Li2ZnSiS2Te2 [C2]
functional: r²SCAN
threshold energy for strong absorption (10 per micrometer): 3.055 eV
R(589 nm): 21.32 %
refractive index at 589 nm: 2.716
extinction coefficient at 589 nm: 0.001
refractive index at 193 nm: 2.432
extinction coefficient at 193 nm: 1.677

C12H12Br2Cl2CuN2 [P-1], +3% biaxial strain in the (001) plane, other dimensions held
functional: r2SCAN+D4
net magnetic moment μ: 0.03 μ_B/atom

MnP-type PdSi [Pnma], +1.5% [010] uniaxial strain
functional: PBEsol+DMFT
long-time d-shell moment in the paramagnet (maximum over sites): 0.000 μ_B
max. instantaneous d moment: 0.780 μ_B
quasiparticle mass enhancement: 1.012

IrIn2 [Fm-3m]
functional: HSE06
heat of formation: -0.28 eV per atom